Calculated properties

Compound & Space group & System & Method & Remark & Result \\
\hline
Hf3P2S3 & P-62m & - & DFT-PBE & - & D(E) averaged from about 0.2 eV below to about 0.2 eV above E_F 0.147 states/eV per atom \\
OsNbLi₂S₆ & #148 & - & DFT-PBE & - & D(E) averaged from about 0.2 eV below to about 0.2 eV above E_F 0.710 states/eV per atom \\
IrVSi₂ & #26 & -3% biaxial (001) strain at constant perpendicular cell length & TPSS & - & D(E) averaged from about 0.2 eV below to about 0.2 eV above E_F 0.466 states/eV per atom \\
Zn3TlPAs2 & P-6m2 & - & DFT-PBEsol & - & D(E) averaged from about 0.2 eV below to about 0.2 eV above E_F 0.447 states/eV per atom \\
CaRu2PAs & I4mm & - & DFT-PBE & - & D(E) averaged from about 0.2 eV below to about 0.2 eV above E_F 0.292 states/eV per atom \\
MoNaSO & #160 & (0001) in-plane biaxial strain of +2% & DFT-PBEsol & - & D(E) averaged from about 0.2 eV below to about 0.2 eV above E_F 0.424 states/eV per atom; avg. Fermi velocity v_F 4.436 10⁵ m/s; strain energy per atom 7.082 meV atom⁻¹; average in-plane stress (tensile positive) 4.166 GPa \\
TaWS2Se2 & P3m1 & -3% biaxial strain in the (0001) plane & DFT-PBE & - & D(E) averaged from about 0.2 eV below to about 0.2 eV above E_F 0.453 states/eV per atom \\
In2Pd3Ge & R-3m & on the lattice of Ca2Pd3Ge & DFT (LDA) & - & D(E) averaged from about 0.2 eV below to about 0.2 eV above E_F 0.578 states/eV per atom \\
Ru₂SrPbO₆ & #38 & in the BaSrRu₂O₆ lattice & SCAN & - & D(E) averaged from about 0.2 eV below to about 0.2 eV above E_F 0.542 states/eV per atom \\
MoZrN₂ & #164 & +3% biaxial (112̄0) strain at constant perpendicular cell length & r2SCAN+rVV10 & - & D(E) averaged from about 0.2 eV below to about 0.2 eV above E_F 0.312 states/eV per atom \\
Ag3Zn & Pm-3m & - & DFT-PBE & doubtful & D(E) averaged from about 0.2 eV below to about 0.2 eV above E_F 0.268 states/eV per atom; avg. Fermi velocity v_F 12.11 10⁵ m/s \\
B1 germanium carbide & - & - & DFT-PBEsol & - & D(E) averaged from about 0.2 eV below to about 0.2 eV above E_F 0.415 states/eV per atom; avg. Fermi velocity v_F 6.953 10⁵ m/s; energy per atom referenced to the Cm structure 398.1 meV atom⁻¹ \\